BaCa3O4 (Pm-3m); rigid-ion Morse (force field); longitudinal speed of sound in a polycrystal 5.962 km/s; transverse speed of sound in a polycrystal 3.354 km/s; elastic Debye temperature 445.1 K
MnGa2 (P4/mmm); r2SCAN; longitudinal speed of sound in a polycrystal 5.063 km/s; transverse speed of sound in a polycrystal 2.956 km/s; elastic Debye temperature 385.0 K
NbWMn2 (P4/mmm), 67% unlike-species pairs, P4/mmm ordering; PBEsol; longitudinal speed of sound in a polycrystal 5.788 km/s; transverse speed of sound in a polycrystal 2.790 km/s; elastic Debye temperature 393.0 K
Pd6Cu2B (Fm-3m), lattice parameters set to Pd6Ag2B values; MACE-MPA-0 (machine-learned potential); longitudinal speed of sound in a polycrystal 3.915 km/s; transverse speed of sound in a polycrystal 1.964 km/s; elastic Debye temperature 265.0 K
Ta2Mo5Co (Pmmm); PBEsol; longitudinal speed of sound in a polycrystal 5.692 km/s; transverse speed of sound in a polycrystal 2.949 km/s; elastic Debye temperature 396.1 K
CaY2O4 (Fd-3m); MACE-MPA-0+D3(BJ) (machine-learned potential); longitudinal speed of sound in a polycrystal 6.308 km/s; transverse speed of sound in a polycrystal 3.148 km/s; elastic Debye temperature 418.1 K
HfFeCd4 (F-43m); SevenNet-l3i5 (machine-learned potential) (remark: not the ground state); longitudinal speed of sound in a polycrystal 2.977 km/s; transverse speed of sound in a polycrystal 1.351 km/s; elastic Debye temperature 166.7 K
Ba6SnO8 (Fm-3m); HSE06; longitudinal speed of sound in a polycrystal 4.786 km/s; transverse speed of sound in a polycrystal 2.606 km/s; elastic Debye temperature 315.2 K
SrNiO2 (P4/mmm); PBEsol; longitudinal speed of sound in a polycrystal 6.206 km/s; transverse speed of sound in a polycrystal 3.513 km/s; elastic Debye temperature 500.0 K
ZrTiCo2 (Fm-3m); EAM (force field); longitudinal speed of sound in a polycrystal 5.107 km/s; transverse speed of sound in a polycrystal 2.263 km/s; elastic Debye temperature 308.3 K
Ta2NbW5 (Cmmm); PBEsol; longitudinal speed of sound in a polycrystal 4.966 km/s; transverse speed of sound in a polycrystal 2.579 km/s; elastic Debye temperature 339.2 K
C11b NbSi2 (I4/mmm); PBEsol; longitudinal speed of sound in a polycrystal 8.016 km/s; transverse speed of sound in a polycrystal 4.923 km/s; elastic Debye temperature 663.6 K [experimental value: NbSi2 (P6222): Debye temperature = 608 K (calorimetric, low-temperature specific heat)]